DFT results

[DFT-r2SCAN] monoclinic RhNi6Zr2 (space group C2/m, no. 12): formation energy = -0.41 eV per atom
[DFT-r2SCAN] ScTaGe (space group I4/mmm): formation energy = -0.64 eV per atom